Simulation summary

| Compound | Functional | Remark | Result |
|---|---|---|---|
| fcc Cu(111) covered by tetragonal Nb4O5(201) | r2SCAN+rVV10 | - | work of separation 1.94 J/m²; shortest distance across 2.01 Å; contact potential -1.26 eV |
| Pnma MoO3(100) on R-3m NaInSe2(01-12) | r2SCAN+rVV10 | - | work of separation 0.249 J/m²; shortest distance across 2.49 Å; interface dipole -0.0851 eV |
| cubic NbC(100) covered by monoclinic Ni3Sn4(100) | r2SCAN+rVV10 | - | work of separation 2.58 J/m²; shortest distance across 1.84 Å; contact potential 0.824 eV |
| tetragonal SrWO4(001) covered by hexagonal ZnO(11-20) | r2SCAN+rVV10 | - | work of separation 1.36 J/m²; shortest distance across 2.00 Å; interface dipole 0.0959 eV |
| tetragonal AgAlS2(101) covered by tetragonal BaTe3(001) | r2SCAN+rVV10 | - | work of separation 0.658 J/m²; shortest distance across 2.60 Å; interface dipole -0.490 eV |
| I41/amd Sn(100) on Pbcn V2C(010) | r2SCAN+rVV10 | - | work of separation 2.59 J/m²; shortest distance across 2.37 Å; contact potential 0.494 eV |
| tetragonal BaSe3(001) covered by orthorhombic NiSi(001) | r2SCAN+rVV10 | this method failed a lab check: work of separation | work of separation 1.55 J/m² |
| Pnma MoO3(100) on I4/mcm SrS2(001) | r2SCAN+rVV10 | - | work of separation 0.425 J/m²; shortest distance across 2.64 Å; interface dipole 1.36 eV |
| hexagonal AlN(10-10) covered by hexagonal Ru(10-10), lattice match 2 | r2SCAN+rVV10 | this method failed a lab check: work of separation | work of separation 2.87 J/m² |
| tetragonal BiOF(001) covered by rhombohedral Y2C(10-14) | r2SCAN+rVV10 | this method failed a lab check: work of separation | work of separation 1.49 J/m² |
| tetragonal CuBSe2(101) covered by L12 ScRh3(100) | r2SCAN+rVV10 | this method failed a lab check: work of separation | work of separation 2.60 J/m² |
| hexagonal Ru(10-10) covered by CsCl-type TiTc(100) | r2SCAN+rVV10 | - | work of separation 5.51 J/m²; shortest distance across 2.35 Å; contact potential -0.671 eV |
| I4/mmm In(110) on Cmcm Y3Ge4(001) | r2SCAN+rVV10 | - | work of separation 1.48 J/m²; shortest distance across 2.77 Å; contact potential 1.13 eV |
| I41/a CaMoO4(001) on P-31m BaSb2O6(10-12) | r2SCAN+rVV10 | - | work of separation 0.998 J/m²; shortest distance across 2.07 Å; interface dipole -0.446 eV |
| hexagonal MoSe2(0001) covered by orthorhombic Na2S5(110) | r2SCAN+rVV10 | - | work of separation 0.204 J/m²; shortest distance across 3.03 Å; interface dipole -0.281 eV |
| R-3m RbSmO2(10-14) on P-3m1 La2O3(0001) | r2SCAN+rVV10 | - | work of separation 0.903 J/m²; shortest distance across 2.40 Å; interface dipole -1.62 eV |
| cubic HfO2(111) covered by tetragonal NbAs(101) | r2SCAN+rVV10 | this method failed a lab check: work of separation | work of separation 1.37 J/m² |
| hexagonal ZnO(10-10) covered by orthorhombic KCuO2(110) | r2SCAN+rVV10 | - | work of separation 1.02 J/m²; shortest distance across 2.12 Å; interface dipole -3.33 eV |
| bilayer TaSe2I2 | r2SCAN+rVV10 | this method failed a lab check: work of separation | work of separation 0.221 J/m² |
| R-3m RbNdO2(10-14) on F-43m GaAs(111)B, fit 2 | r2SCAN+rVV10 | - | work of separation 1.09 J/m²; shortest distance across 1.82 Å; interface dipole -2.33 eV |
| tetragonal BaTiO3(100) covered by L-Mg2NF(001) | r2SCAN+rVV10 | - | work of separation 2.72 J/m²; shortest distance across 1.98 Å; interface dipole -2.27 eV |
| Fm-3m Cu(100) on P42/mnm Bi2MgO6(100) | r2SCAN+rVV10 | this method failed a lab check: work of separation | work of separation 2.97 J/m² |
| Ir(001) bonded to ZrO2(−111) (baddeleyite structure) | r2SCAN+rVV10 | this method failed a lab check: a work of adhesion's change between two substrates | work of separation 1.67 J/m²; work of adhesion (at most twice the metal's surface energy) 1.67 J/m²; contact angle 122 degrees |
| rhombohedral MgPSe3(0001) covered by body-centered cubic Ta(100) | r2SCAN+rVV10 | this method failed a lab check: work of separation | work of separation 3.75 J/m² |
| Fm-3m Rh(110) on P63/mmc ScTe(10-10) | r2SCAN+rVV10 | - | work of separation 2.63 J/m²; shortest distance across 2.45 Å; contact potential 1.03 eV |
| cubic TiN(100) covered by cubic LuPd(100) | r2SCAN+rVV10 | - | work of separation 2.31 J/m²; shortest distance across 2.33 Å; contact potential 0.903 eV |
| cubic YSb(100) covered by tetragonal Sn(100) | r2SCAN+rVV10 | - | work of separation 0.755 J/m²; shortest distance across 2.98 Å; contact potential 0.0141 eV |
| orthorhombic Ag3Sn(100) covered by hexagonal Ru(10-11) | r2SCAN+rVV10 | - | work of separation 3.21 J/m²; shortest distance across 2.63 Å; contact potential 0.409 eV |
| Ibam SiS2(010) on Cmcm Sr2Ta2O7(010) | r2SCAN+rVV10 | - | work of separation 0.313 J/m²; shortest distance across 3.16 Å; interface dipole -0.226 eV |
| tetragonal ZnGeP2(110) covered by rhombohedral GeTe(11-20) | r2SCAN+rVV10 | - | work of separation 0.694 J/m²; shortest distance across 2.41 Å; interface dipole -0.253 eV |
| hexagonal CaAgP(10-10) covered by C49 ZrSi2(021) | r2SCAN+rVV10 | this method failed a lab check: work of separation | work of separation 1.77 J/m² |
| cubic FeCo(110) covered by rutile-type IrO2(100) | r2SCAN+rVV10 | - | work of separation 3.65 J/m²; shortest distance across 1.87 Å; contact potential 1.29 eV |